Simulation summary

Q: What does HSE06 give for Be3(BO3)(CO3)(OH) in P1?
A: The atomic volume is 8.9 Å³/atom.

Q: What does r2SCAN give for Gd2GeO5 in P21/c (remark: not an altermagnet, but too close in energy to one to be ranked)?
A: The degree of spin polarisation of a current flowing in the best direction is 0.00 %, the maximal altermagnetic spin-splitting energy is 0.00 eV and the mean altermagnetic band splitting is 0.000 eV.

Task: estimate the r2SCAN result for Ti2Fe2CuSb2 in R3m.
Answer: highest magnetic moment on any atom 1.90 μB, volume magnetization μ_0M 0.00 T and magnitude of the spin polarisation of the Fermi-level density of states 0.00 %

Q: What does r2SCAN+U give for MnMoBO4 in Pnma?
A: The atomic volume is 10.3 Å³/atom.